First-principles data

Compound  Case  Theory  Remark  E<sub>seg</sub>^FS, solute from a bulk substitutional site in Ru to the TiN fracture surface (negative = binding) [eV]
P at the coincidence interface of Ru(0001) with Ti-terminated TiN(111)  one solute atom per 1.01 nm², matched at 16:13 surface cells, rotated by 13.9°, TiN strained by 0.3% and 0.3%  r2SCAN  not checked against measurements; an idealized interface, with no sites tried inside the TiN; the conductor would break within itself first  -2.56